Computed values

formula	system	method	remark	result
dimerized Si(100) (2×1) fully covered by OH/H pairs, one per dimer, with the OH groups in line along one side of the row	surface Si atom (bonded to O and 2 Si, and to F of the adsorbate; 0.7 Å below the adsorbate-free surface's top heavy atom) beside reacted SF4 (split into F2S (with no bond to the surface) and 2 × F (on Si)), θ = 0.85 nm⁻²	PBEsol ΔSCF on r2SCAN+rVV10 geometries	its lab check passed, but had no case like this; the surface is metastable, as it has a lower form; other products may be lower	binding energy Eb of the silicon 2p3/2 level with respect to the vacuum level of the surface without adsorbates (calibrated to one measured line) 105.55 eV; silicon 2p3/2 core-electron binding energy shift (ΔCEBE) from the same level in the substrate 1.84 eV
clean Si0.5Ge0.5(100)-p(2×2) with buckled dimers	surface Si atom (bonded to 3 Ge, and to C of the adsorbate; 0.4 Å below the adsorbate-free surface's top heavy atom) beside reacted ZnEt2 (split into C2H5Zn (on Ge) and C2H5 (on Si)), θ = 0.82 nm⁻²	r2SCAN ΔSCF on r2SCAN+rVV10 geometries	its lab check passed, but had no case like this; one random arrangement of the alloy; other products may be lower	binding energy Eb of the silicon 2p3/2 level with respect to the vacuum level of the surface without adsorbates (calibrated to one measured line) 104.28 eV; silicon 2p3/2 core-electron binding energy shift (ΔCEBE) from the same level in the substrate 0.07 eV; initial-state component of the Si 2p3/2 binding energy shift with respect to the substrate line -0.08 eV; core-hole screening contribution to the Si 2p3/2 BE shift relative to the substrate signal 0.15 eV
clean (10-10) surface of β-Si3N4	surface Si atom (bonded to 3 N, and to N of the adsorbate; 0.4 Å above the adsorbate-free surface's top heavy atom; Si-N 1.69 to 1.82 Å, Si-adsorbate N 1.72 Å) beside reacted Hf(NMe2)4 (split into C6H17HfN3 (on N and Si), H (on N) and C2H6N (on Si)), θ = 0.76 nm⁻²	PBEsol ΔSCF on r2SCAN+rVV10 geometries	its lab check passed, but had no case like this; other products may be lower	binding energy Eb of the silicon 2p3/2 level with respect to the vacuum level of the surface without adsorbates (calibrated to one measured line) 107.76 eV; silicon 2p3/2 core-electron binding energy shift (ΔCEBE) from the same level in the substrate 0.49 eV
amorphous Al2O3 surface with F at an areal density of 7.2 atoms/nm²	Si atom (in Cl2HSi; bonded to H and 2 Cl, and to O of the surface) of reacted SiHCl3 (split into Cl2HSi (on O) and Cl (on Al)), θ = 0.90 nm⁻²	HSE06 ΔSCF on r2SCAN+rVV10 geometries	its lab check passed, but had no case like this; one small patch, and a learned potential made the glass; the surface is metastable, as it has a lower form; other products may be lower	binding energy Eb of the silicon 2p3/2 level with respect to the vacuum level of the surface without adsorbates (calibrated to one measured line) 109.16 eV